compound	symmetry	system	functional	remark	result
Nb₂SnO₆	C2/c, No. 15	Sn self-interstitial	r2SCAN with HSE06 band edges	further charges may be stable	emission width at 300 K (hole capture at charge +2) 0.42 eV
PrLiO₂	P2₁/c, No. 14	Fe-on-Li substitution	r2SCAN with HSE06 band edges	further charges may be stable	emission width at 300 K (electron capture at charge +2) 0.65 eV
ZnSrO₂	Pnma, No. 62	O-site vacancy, multiplicity 4, Wyckoff letter c, fractional position 0.05, 0.25, 0.74	r2SCAN with HSE06 band edges	further charges may be stable	emission width at 300 K (hole capture at charge +1) 0.62 eV
Hg₂SrO₂Cl₂	P2₁/c, No. 14	N-on-O substitution, 4e Wyckoff site, (x, y, z) = (0.33, 0.08, 1.0)	r2SCAN with HSE06 band edges	-	emission width at 300 K (hole capture at charge -1) 0.51 eV
NaSn2(PO4)3	R-3c	Cr on Sn's site	r2SCAN with HSE06 band edges	-	emission width at 300 K (electron capture at charge 0) 0.78 eV
Mg5(BO3)3F	Pnma	O vacancy, site 8d at 0.01 0.14 0.81	r2SCAN with HSE06 band edges	further charges may be stable	emission width at 300 K (electron capture at charge +1) 1.00 eV
BaSb₂B₂O₇	R32, No. 155	Sb-on-Ba antisite	r2SCAN with HSE06 band edges	further charges may be stable	emission width at 300 K (hole capture at charge 0) 0.70 eV
ScI₃	R3̄, No. 148	vanadium-on-Sc substitution	r2SCAN+rVV10 with HSE06 band edges	-	emission width at 300 K (electron capture at charge 0) 0.29 eV
CaSc2S4	Pnma	interstitial Sc	r2SCAN with HSE06 band edges	further charges may be stable	emission width at 300 K (hole capture at charge +2) 0.34 eV
Tb₃WO₉B	P6₃, No. 173	O-site vacancy, multiplicity 6, Wyckoff letter c, fractional position 0.2, 0.73, 0.67	r2SCAN with HSE06 band edges	further charges may be stable	emission width at 300 K (hole capture at charge +1) 0.76 eV
orthorhombic ZrCaO₃	Pnma, No. 62	N-on-O substitution, Wyckoff position 8d at (0.2, 0.56, 0.7)	HSE06	-	emission width at 300 K (electron capture at charge 0) 0.70 eV
triclinic Mg₂B₂O₅	-	F-on-O substitution, on the 2i (0.27, 0.72, 0.51) site	r2SCAN with HSE06 band edges	-	emission width at 300 K (hole capture at charge -1) 1.13 eV
Zr₃Sr₂O₈	C2/m, No. 12	Li-on-Sr substitution	r2SCAN with HSE06 band edges	further charges may be stable	emission width at 300 K (electron capture at charge 0) 0.73 eV
BiF5	I4/m	Sb on Bi's site	r2SCAN+rVV10 with HSE06 band edges	-	emission width at 300 K (electron capture at charge +1) 0.79 eV
AgMg2InS4	I-42m	Mg vacancy	r2SCAN with HSE06 band edges	further charges may be stable	emission width at 300 K (electron capture at charge -1) 0.33 eV
MgCd7Te8	F-43m	Mg vacancy	r2SCAN+rVV10 with HSE06 band edges	further charges may be stable	emission width at 300 K (electron capture at charge -1) 0.30 eV